First-principles data

crystal  symmetry  system  functional  remark  result
Hf3ZrTi2Au3Cu3  Cmm2  -1.2% uniaxial strain along [001]  HSE06  -  mean atomic volume 17.4 Å³/atom
cubic magnesium fluorozirconate  -  -  LDA  doubtful: it includes the strain energy of another functional's geometry  formation energy -3.91 eV/atom
La2YScO6  P-6m2  -  LDA  -  incompressibility 119 GPa
Nb-Ta-Mo compound NbTa2Mo6  P-31m, #162  -  r2SCAN  -  resistivity ρ at 300 K 5.0 uOhm cm